With TASK, we obtain for rhombohedral Ga2TeSe (#160) (remark: doubtful) an electron band mass of 0.20 mₑ.

With GGA-PBEsol, we obtain for tetragonal Al3P2As (#115) an electron band mass of 0.30 mₑ.

Calculations on AgZnSH (R-3m) with optB88-vdW (remark: doubtful) yield an electron band mass of 0.69 mₑ.

With r²SCAN, we obtain for K2AlTlI6 (R3) an electron band mass of 0.53 mₑ.